crystal  space group  case  theory  mean distance to the nearest neighbour [Å]  distance between the film's outermost nuclei [Å]  shortest distance between two atoms [Å]
NiFe  C2/m  (100) surface, 12.4 Å film  DFT (PBE)  2.480  10.29  2.459